Crystal & Symmetry & Theory & Modulus of rigidity (G) [GPa] & Tensile modulus [GPa] & Poisson's ratio σ & Mass per unit volume [g/cm^3] & Modulus of hydrostatic compression [GPa] & Elastic anisotropy (universal index) \\
\hline
C8H24Br3N4O4Pd & C2 & r2SCAN+rVV10 & 9.7 & 25.2 & 0.30 & 2.37 & 20.4 & 1.2 \\
CaGa2Al4 & P4_2/mnm & r2SCAN & 39.8 & 100 & 0.26 & 3.64 & 69.5 & 0.08 \\
RuCuP & Pmn2_1 & r2SCAN & 63.8 & 170 & 0.33 & 7.75 & 161 & 0.61 \\
SrCaGaGeN & P2_1/m & r2SCAN & 38.2 & 93.7 & 0.23 & 4.33 & 54.7 & 0.51 \\
ordered Ba0.5Sr1.5Au & C2/m & r2SCAN & 8.9 & 23.2 & 0.30 & 5.53 & 19.3 & 0.52 \\
ScZr2P2 & P4/mbm & r2SCAN & 91.8 & 224 & 0.22 & 5.36 & 131 & 0.05 \\
TiZn6Al & Cmmm & r2SCAN & 47.0 & 121 & 0.29 & 6.58 & 94.9 & 1.6 \\
Sc2MoCr & P4mm & r2SCAN & 43.0 & 109 & 0.26 & 5.28 & 75.7 & 0.85 \\
ZnC8O4F4·4H2O & P-1 & r2SCAN+rVV10 & 15.3 & 39.2 & 0.28 & 2.31 & 23.0 & 3.2 \\
La2Pt3InSi4 & P-4m2 & r2SCAN & 58.7 & 154 & 0.31 & 9.50 & 134 & 0.13 \\
Pd5AuSi & P4/mmm & r2SCAN & 54.2 & 147 & 0.36 & 11.7 & 174 & 0.61 \\
cesium hexachlorocerate(IV) (Cs2CeCl6) & P-3m1 & r2SCAN+rVV10 & 9.3 & 23.9 & 0.28 & 3.60 & 17.8 & 0.07 \\
CaY4Pd5 & P4/mmm & r2SCAN & 32.1 & 85.2 & 0.33 & 7.15 & 82.9 & 0.10 \\
Mg2ZnAsN & P4/mmm & r2SCAN & 67.7 & 166 & 0.23 & 4.65 & 102 & 0.08 \\
Zr5PdSb3 & P6_3/mcm & r2SCAN & 61.9 & 159 & 0.29 & 8.08 & 125 & 0.23 \\
Co5Ir & Cmmm & r2SCAN & 100 & 259 & 0.29 & 11.6 & 209 & 1.5 \\